Calculated properties

With r²SCAN, we obtain for BiFeIO6 (space group P-31c, No. 163) a distance to the next valence band of its spin of 0.67 eV.
Calculations on MgCoSi2O6 (space group C2/c, No. 15) with r2SCAN+U yield a distance to the next valence band of its spin of 0.15 eV.